{"compound": "In4PAs3", "space_group": "I-42m", "method": "PET-OMat-S (machine-learned potential)", "average volume per atom [Å³/atom]": 28.8}
{"compound": "AsBi3Se6", "system": "2D slab, +4.8% uniaxial strain along the shortest lattice vector, other dimensions fixed", "method": "PBE0@PBE", "remark": "doubtful", "electron affinity χ [eV]": 5.10}
{"compound": "Al4O8Sn", "space_group": "C2/m", "method": "DFT-PBEsol", "cell length a [Å]": 11.67, "b-axis length [Å]": 3.008, "cell length c [Å]": 9.379, "mass density [g/cm^3]": 4.264, "mean nearest-neighbour distance [Å]": 1.827, "angle β between the conventional lattice vectors a and c [degrees]": 123.0}
{"compound": "ordered In0.5Al0.5N", "space_group": "P3m1", "method": "DFT-PBEsol", "remark": "doubtful", "mean electronic dielectric constant ε_∞": 6.411, "orientationally averaged refractive index in the long-wavelength limit": 2.532}
{"compound": "Ba2LaO6Ta", "space_group": "R-3", "system": "(0001) biaxial strain, ε_∥ = +2%, ε_⊥ = 0", "method": "DFT-PBEsol", "calculated VBM–CBM gap [eV]": 3.45}
{"compound": "Ga4SSe2Te", "space_group": "P3m1", "method": "PBE+D3(BJ)", "calculated E_g^dir [eV]": 0.569}
{"compound": "titanium diselenide", "system": "2D slab", "method": "LDA+SOC", "density of states within about 0.2 eV of the Fermi energy [states/eV per atom]": 0.295}
{"compound": "beta-silicon nitride", "system": "-1.2% [1-100] uniaxial strain", "method": "DFT-PBEsol", "reciprocal of the direction-averaged inverse hole effective mass [m_0]": 0.997, "elastic strain energy [meV atom⁻¹]": 1.497, "uniaxial stress (tension positive) [GPa]": -3.704}